{"compound": "ordered Mo0.5W0.5O3", "space_group": "No. 99", "method": "r2SCAN", "remark": "doubtful: the cell and its end members may not have kept one structure", "E_mix (ref. WO3 and MoO3, both P4/nmm) [meV atom⁻¹]": 3.086}